First-principles data

CrRh(110) slab (space group P4/mmm), t_film = 9.2 Å by r²SCAN => electronic density of states near the Fermi level (within about 0.2 eV) 1.111 states/eV per atom, spin polarisation near the Fermi level 58.64 %, largest atomic spin magnetic moment 3.633 μ_B
MoPAs(110) slab (space group C2/m), t_film = 8.9 Å by HLE17 => electronic density of states near the Fermi level (within about 0.2 eV) 0.519 states/eV per atom
Ni2In3(11-20) slab (space group P-3m1), t_film = 8.7 Å by AM05 => electronic density of states near the Fermi level (within about 0.2 eV) 0.478 states/eV per atom
CrIr5(110) slab (space group Amm2), t_film = 5.7 Å by r²SCAN (remark: doubtful) => electronic density of states near the Fermi level (within about 0.2 eV) 0.986 states/eV per atom, spin polarisation near the Fermi level -4.30 %, largest atomic spin magnetic moment 3.059 μ_B
Y4SiGeS2(100) slab (space group I-4m2), t_film = 11.3 Å by PBEsol => electronic density of states near the Fermi level (within about 0.2 eV) 0.259 states/eV per atom
Heusler TiPd2Al(110) slab (space group Fm-3m), t_film = 6.6 Å by HSE06 (remark: doubtful) => electronic density of states near the Fermi level (within about 0.2 eV) 0.342 states/eV per atom
Ti6RuFe, (100)-oriented film, thickness ≈ 11 Å, indexed as {110} in the underlying tetragonal cell, Ni substituted for the outermost Fe by AM05 => electronic density of states near the Fermi level (within about 0.2 eV) 1.149 states/eV per atom
RuCo2Cu (space group I-4m2), (100) surface, 7.0 Å film by rev-vdW-DF2 => electronic density of states near the Fermi level (within about 0.2 eV) 1.440 states/eV per atom, spin polarisation near the Fermi level -33.30 %, largest atomic spin magnetic moment 1.812 μ_B
Sc2FeSi2 (space group C2/m), (010) surface, 5.9 Å film by HSE06 => electronic density of states near the Fermi level (within about 0.2 eV) 0.311 states/eV per atom, spin polarisation near the Fermi level -4.17 %, largest atomic spin magnetic moment 2.889 μ_B
MoCoNi2Si5(100) slab (space group Imm2), t_film = 7.6 Å by PBEsol => electronic density of states near the Fermi level (within about 0.2 eV) 0.498 states/eV per atom
La6PSb5(010) slab (space group C2/m), t_film = 20.3 Å by HSE06 => electronic density of states near the Fermi level (within about 0.2 eV) 0.156 states/eV per atom
Ni3Cu2Ga (space group Cmmm) by BEEF-vdW => electronic density of states near the Fermi level (within about 0.2 eV) 0.542 states/eV per atom
Au3Cu2 (space group C2/m) by HSE03+SOC => electronic density of states near the Fermi level (within about 0.2 eV) 0.241 states/eV per atom
Ti2CuAl4(11-20) slab (space group R3m), t_film = 7.0 Å by HSE12 => electronic density of states near the Fermi level (within about 0.2 eV) 0.413 states/eV per atom
Hf3Rh2PdGaAl2(010) slab (space group Amm2), t_film = 12.4 Å by r2SCAN+D3(BJ)-ATM+SOC => electronic density of states near the Fermi level (within about 0.2 eV) 0.625 states/eV per atom
Co2Ni8Zn(100) slab (space group C2/m), t_film = 6.1 Å by PBEsol => electronic density of states near the Fermi level (within about 0.2 eV) 1.395 states/eV per atom, spin polarisation near the Fermi level -73.81 %, largest atomic spin magnetic moment 2.003 μ_B
PtAu4Ag4(110) slab (space group I4/mmm), t_film = 12.1 Å by r²SCAN => electronic density of states near the Fermi level (within about 0.2 eV) 0.228 states/eV per atom
Y4Ru3Ni, (100)-oriented film, approximately 7 Å thick, {110} in cubic notation, with palladium replacing the outermost nickel by HSE06 => electronic density of states near the Fermi level (within about 0.2 eV) 0.648 states/eV per atom
Nb3C2 (space group R-3c), (0001) surface, 7.5 Å film by r2SCAN+SOC => electronic density of states near the Fermi level (within about 0.2 eV) 0.742 states/eV per atom
Al2Cu(010) slab (space group P21/m), t_film = 5.6 Å by PBEsol => electronic density of states near the Fermi level (within about 0.2 eV) 0.402 states/eV per atom
Mg4IrCu2, (0001)-oriented film, thickness ≈ 14 Å, indices referred to the ordered cell, Al substituted for the outermost Mg by r²SCAN => electronic density of states near the Fermi level (within about 0.2 eV) 0.444 states/eV per atom
MoPt2(100) slab (space group Immm), t_film = 6.9 Å by vdW-DF3-opt1 => electronic density of states near the Fermi level (within about 0.2 eV) 1.117 states/eV per atom
Zr5Te4(101) slab (space group I4/m), t_film = 14.3 Å by r2SCAN+SOC => electronic density of states near the Fermi level (within about 0.2 eV) 0.706 states/eV per atom
FeCo5Ni12(010) slab (space group Cmmm), t_film = 10.5 Å by r²SCAN => electronic density of states near the Fermi level (within about 0.2 eV) 0.841 states/eV per atom, spin polarisation near the Fermi level -73.63 %, largest atomic spin magnetic moment 3.029 μ_B
Sr2TcO4(001) slab (space group I4/mmm), t_film = 12.8 Å by r²SCAN => electronic density of states near the Fermi level (within about 0.2 eV) 0.321 states/eV per atom
Ni3CuAl3(11-20) slab (space group R3m), t_film = 6.7 Å by LDA => electronic density of states near the Fermi level (within about 0.2 eV) 1.115 states/eV per atom
Zr2TiAl(110) slab (space group Fm-3m), t_film = 7.2 Å by r²SCAN => electronic density of states near the Fermi level (within about 0.2 eV) 0.769 states/eV per atom, spin polarisation near the Fermi level -15.52 %, largest atomic spin magnetic moment 1.741 μ_B
Ti4Al(100) slab (space group Imma), t_film = 4.4 Å by r²SCAN => electronic density of states near the Fermi level (within about 0.2 eV) 2.021 states/eV per atom
FeCo5Ni2 (space group I4/mmm), (100) surface, 8.7 Å film by r²SCAN => electronic density of states near the Fermi level (within about 0.2 eV) 0.898 states/eV per atom, spin polarisation near the Fermi level -65.77 %, largest atomic spin magnetic moment 3.163 μ_B
Sc2SbS(11-20) slab (space group R-3m), t_film = 9.5 Å by LDA => electronic density of states near the Fermi level (within about 0.2 eV) 0.487 states/eV per atom
Sc8Ta(001) slab (space group I4/mmm), t_film = 9.0 Å by HSE06 => electronic density of states near the Fermi level (within about 0.2 eV) 0.922 states/eV per atom
BaAg2Al2 (space group P4/nmm), (100) surface, 4.6 Å film by HSEsol => electronic density of states near the Fermi level (within about 0.2 eV) 0.451 states/eV per atom